Q: What does r2SCAN meta-GGA give for a Sb dopant on a Ge site (SbGe) in yttrium tantalum germanide YTaGe (P4/nmm, no. 129) (substituted fraction x = 1/8)?
A: The ΔE_sub is 0.10 eV.

Task: estimate the HSE06 hybrid DFT result for a neutral Al vacancy (site 1 of 2) in In4GaAl2P7 (Imm2) (28-atom cell).
Answer: computed max. energy gap near E_F 0.390 eV, computed energy separation between the highest filled and lowest empty states 0.390 eV, net μ_spin per cell 1 Bohr magnetons and maximum local spin moment 0.204 Bohr magnetons

Q: What does LDA (VWN) give for L12 VRh3?
A: The DOS within ~0.4 eV of E_F is 0.770 states/eV per atom.

Task: estimate the HSE06 hybrid DFT result for the Hf-Ta-Ru compound Hf5TaRu6 (Immm, no. 71) (remark: doubtful: it includes the strain energy of another functional's geometry).
Answer: formation energy from the elements -0.92 eV atom⁻¹

Task: estimate the DFT (PBEsol) result for a neutral Mg vacancy (VMg) in Mg-In compound MgIn2 (I4/mmm, no. 139) (supercell of 27 atoms).
Answer: average outward breathing displacement of the defect's nearest neighbours -0.049 Å and displacement d_max of the most displaced host atom 0.051 Å

Task: estimate the HISS result for a freestanding sheet of CoC4N2H8O4 (C2/m, no. 12) (1-layer slab).
Answer: maximum local spin moment 2.720 Bohr magnetons

Q: What does EAM (force field) give for the (001) surface plane of Ag-Al compound AgAl6 (I4/mmm, no. 139) (13.7-Å-thick slab)?
A: The specific surface energy is 0.92 J/m^2.

Q: What does DFT (PBEsol) give for Hg substituting for Au in Pd3AuBi6Sb2 (R-3) (1 in 4)?
A: The DOS within ~0.4 eV of E_F is 0.447 states/eV per atom.

Q: What does r2SCAN meta-GGA give for neutral antisite Ir on the Sc sublattice (IrSc) in scandium iridium chromium oxide Sc2IrCrO8 (Cmmm, no. 65) (supercell of 24 atoms)?
A: The average outward breathing displacement of the defect's nearest neighbours is -0.097 Å and the displacement d_max of the most displaced host atom is 0.115 Å.

Task: estimate the DFT (PBEsol) result for the (11-20) surface plane of Rh-Cu-Al compound RhCu2Al3 (P-3m1, no. 164) (6.3-Å-thick slab).
Answer: specific surface energy 1.50 J/m^2

Task: estimate the r2SCAN meta-GGA result for the Ca-Pb compound CaPb2 (Pnma, no. 62).
Answer: formation energy from the elements -0.44 eV atom⁻¹

Q: What does HISS give for the (11-20) surface plane of ordered In0.75Al0.25As (P3m1, no. 156) (4.2-Å-thick slab) (remark: doubtful: it includes the strain energy of another functional's geometry)?
A: The specific surface energy is 0.49 J/m^2.

Task: estimate the MACE-MPA-0 (machine-learned potential) result for Fe2Sc4SiGe3 (Cm).
Answer: aggregate shear-wave velocity V_S 3.086 km/s and elastic Debye temperature θ_D 397.1 K

Task: estimate the DFT (PBEsol) result for the (110) surface plane of Rb-Na-Bi compound RbNa2Bi (Fm-3m, no. 225) (11.3-Å-thick slab).
Answer: E_vac − E_CBM 2.70 eV

Task: estimate the HSE06 hybrid DFT result for the (11-20) surface plane of W-Co compound WCo (R-3m, no. 166) (8.0-Å-thick slab).
Answer: net magnetization 0.90 Bohr magnetons per atom

Q: What does HSE06 hybrid DFT give for the (10-10) surface plane of ruthenium zinc silicide RuZn2Si (P63/mmc, no. 194) (10.3-Å-thick slab)?
A: The computed bandgap energy is 0.00 eV.

Q: What does HSEsol give for the (11-20) surface plane of magnesium scandium manganese oxide MgSc2MnO6 (R-3, no. 148) (10.5-Å-thick slab)?
A: The E_vac − E_CBM is 4.02 eV.

Task: estimate the r2SCAN meta-GGA result for orthorhombic barium germanate.
Answer: unit-cell edge length a 4.618 Å, lattice parameter b 5.739 Å, cell parameter along the c axis 12.88 Å, density 5.019 g/cm^3, mean nearest-neighbor separation 1.926 Å and Ge–neighbour distance averaged over the 4 closest atoms 1.769 Å
In the lab, BaGeO3 (hexagonal) shows a density of 4.73 g/cm³.

Task: estimate the DFT (PBEsol) result for the Pd-Zn-In compound Pd8ZnIn2 (C2/m, no. 12).
Answer: bulk elastic modulus 169 GPa

Task: estimate the HSE06 hybrid DFT result for the (010) surface plane of La-Co-Zn compound LaCo2Zn5 (Immm, no. 71) (10.8-Å-thick slab).
Answer: computed bandgap energy 0.00 eV

Task: estimate the r2SCAN meta-GGA result for MgY2Ga2 (P4/mbm).
Answer: unit-cell edge length a 7.378 Å, cell parameter along the c axis 4.283 Å, density 4.866 g/cm^3, mean nearest-neighbor separation 2.819 Å and shortest interatomic distance 2.575 Å

Task: estimate the DFT (PBEsol) result for the yttrium germanide Y3Ge4 (Cmcm, no. 63).
Answer: V/N 21.4 A^3/atom

Task: estimate the DFT-LDA result for the (11-20) surface of MgCdZn2Te4 (R3m) (4.4 Å film).
Answer: ionization potential (IP) 5.68 eV

Q: What does DFT (PBEsol) give for the (010) surface plane of strontium palladium germanide Sr2PdGe2 (C2/m, no. 12) (8.8-Å-thick slab)?
A: The specific surface energy is 0.88 J/m^2.